Simulation summary

SevenNet-0 (machine-learned potential) gives Cs2MnFeC6N6 in Fm-3m a bulk modulus of 77 GPa.

PET-OMAD-S (machine-learned potential) predicts that Au6ZnGa in P-6m2 has a bulk modulus of 146 GPa.

DFT (LDA) predicts that BeSe in P-3m1 has a bulk modulus of 37 GPa. Experimentally, BeSe (zincblende, F-43m) has a bulk modulus of 92 GPa.

DFT-PBEsol predicts that ScPd2 in Fd-3m has a bulk modulus of 154 GPa.

MACE-MPA-0 (machine-learned potential) predicts that Zr4AlN5 in R-3m has a bulk modulus of 233 GPa.

PET-MAD-S 1.6 (machine-learned potential) gives double perovskite Sr2CoNbO6 in Fm-3m a bulk modulus of 178 GPa.

DFT-r2SCAN predicts that ScTaMoIr in F-43m (keeping the TiTaMoIr lattice) has a bulk modulus of 256 GPa.

DFT-PBEsol gives BeAg2GeO4 in I-4 a bulk modulus of 130 GPa.

DFT-r2SCAN gives RbYbS2 in P63/mmc a bulk modulus of 49 GPa.

PET-OMat-S (machine-learned potential) predicts that Cd2HgBeTe4 in Cm has a bulk modulus of 38 GPa.

SevenNet-0 (machine-learned potential) predicts that CuZn2AlTe4 in Ama2 has a bulk modulus of 47 GPa.

DFT-r2SCAN predicts that Cd6TeS5 in P31m has a bulk modulus of 57 GPa.